With r2SCAN on HSE06 geometries, we obtain for N on O's site next to S on O's site in wurtzite ZnO in P63mc (charge 0, spin 1/2, about Cs symmetry, nucleus: Zn with 1 N at 1.97 Å and 3 O at 2.00 Å, 1.97 Å from the atom with the most spin) (remark: the isotropic part lacks core polarization) an isotropic ⁶⁷Zn hyperfine coupling a of -17.2 MHz and an axial ⁶⁷Zn hyperfine coupling b (A∥ = a + 2b) of 3.14 MHz.